Simulation summary

When Fe6BGe2 (space group P-62m) is calculated with MACE-MPA-0 (machine-learned potential), the elastic constant C44 is 101.9 GPa, the Poisson's ratio (Hill average) is 0.310, the longitudinal speed of sound in a polycrystal is 5.529 km/s, the transverse speed of sound in a polycrystal is 2.898 km/s and the elastic Debye temperature is 431.3 K.